cubic trilithium antimonide(110) (slab thickness = 6.9 Å) was studied in PBE (remark: doubtful: it includes the strain energy of another functional's geometry), where its surface energy γ equals 0.58 J/m^2. Within PBE, a film, in (100) orientation, of PtMo (~11 Å thick ({0001} of the parent hexagonal lattice), outermost Mo replaced by Ti) is found to have a vacuum work function of 4.67 eV.